Simulation summary

- cubic Be4IrGa (space group F-43m): PBEsol formation energy per atom -0.42 eV atom⁻¹
- rhombohedral Pb2In2STe4 (space group R3m): rVV10 formation energy per atom -0.32 eV atom⁻¹
- CdZnGe2Bi4 (space group I-4), -1.5% biaxial strain in the (001) plane: HSE06 cell volume per atom 32.8 Å3/atom
- InAl4P2Sb3 (space group R3m), on the lattice of InAl4P2As3: PBEsol DOS within ~0.2 eV of EF 0.101 states/eV per atom
- monoclinic ordered HfSeTe0.5S0.5 (space group Pm): rVV10 theoretical band-gap energy 0.00 eV
- Li2CuAsS4 (space group I-42m): HISS theoretical min. direct gap 3.079 eV
- monoclinic Hf2NbC3 (space group C2/m): r2SCAN+SOC cell volume per atom 12.0 Å3/atom
- cubic CsKTe (space group F-43m): MACE-MPA-0+D3(BJ) (machine-learned potential) (remark: without LO-TO splitting) highest optical phonon frequency at Γ 81 cm⁻¹
- rhombohedral Ag2ScInBr6 (space group R3): r²SCAN directionally averaged hole effective mass (harmonic mean) 1.435 m0
- tetragonal CaAu2Ge2 (space group I4/mmm): PBEsol+D3(BJ) min. optical phonon freq. at Γ (imag. as negative) 15.03 cm⁻¹
- Mg3Ti2 (space group R-3m): LDA DOS within ~0.2 eV of EF 0.775 states/eV per atom
- orthorhombic YPd (space group Cmcm), at the lattice parameters of YNi: MS-B86bl DOS within ~0.2 eV of EF 0.667 states/eV per atom, avg. Fermi velocity vF 4.552 10⁵ m/s